Compound & Case & Functional & Remark & Threshold defect concentration (lowering the lattice thermal conductivity at 300 K by 10%) [cm⁻³] & Threshold defect concentration (lowering the lattice thermal conductivity at 300 K by 50%) [cm⁻³] \\
\hline
β-CSi & Sb on the Si site, q = +1, without phonon-carrier scattering & PBEsol (partly with r²SCAN force constants) + T-matrix and Boltzmann transport & the same calculation in r2SCAN missed its lab check on dopants that give free carriers; the defect's scattering is probably a little low; may not be converged in the phonon mesh; from a small supercell, whose images affect the defect strongly & 1.6e+18 & 5.1e+19 \\